Simulation summary

GePt5 (110) surface [C2/m, #12], 13.4 Å film by HSEsol => N(E) within ~0.2 eV of E_F 0.528 states/eV per atom
PtRh5 (110) surface [P4/mmm, #123], 5.7 Å film by r2SCAN => N(E) within ~0.2 eV of E_F 1.511 states/eV per atom
BiYZr (100) surface [P4/nmm, #129], 6.5 Å film by N12 => N(E) within ~0.2 eV of E_F 1.234 states/eV per atom
AgAuMg2 (110) surface [Fm-3m, #225], 13.9 Å film by HSE06 => N(E) within ~0.2 eV of E_F 0.286 states/eV per atom
SrNi2Ga2 [Fddd], (010) surface, 7.8 Å film by LDA => N(E) within ~0.2 eV of E_F 0.582 states/eV per atom
NiRu3Y4 (100) surface [I4/mmm, #139], 4.7 Å film by r2SCAN => N(E) within ~0.2 eV of E_F 0.963 states/eV per atom
Co5MoTi6 (010) surface [Cmmm, #65], 18.8 Å film by r2SCAN+rVV10 => N(E) within ~0.2 eV of E_F 0.779 states/eV per atom
Mo3Ti4 (10-11) surface [R-3m, #166], 11.3 Å film by WC => N(E) within ~0.2 eV of E_F 1.534 states/eV per atom
AsLa2Pd (110) surface [Cmcm, #63], 8.1 Å film by vdW-DF-cx => N(E) within ~0.2 eV of E_F 0.734 states/eV per atom
In2LaNi9 (100) surface [P4/mbm, #127], 12.3 Å film by HSE06 => N(E) within ~0.2 eV of E_F 0.277 states/eV per atom, near-E_F spin polarization 11.27 %, largest local spin magnetic moment μ_spin 0.930 Bohr magnetons
Ni2Si3Ti (101) surface [I4/mmm, #139], 7.3 Å film by AM05 => N(E) within ~0.2 eV of E_F 0.483 states/eV per atom
Ca3In4Mg (110) surface [P4/mmm, #123], 13.1 Å film by HSEsol (remark: doubtful: the cell's symmetry or starting geometry may have kept it from a lower structure) => N(E) within ~0.2 eV of E_F 0.332 states/eV per atom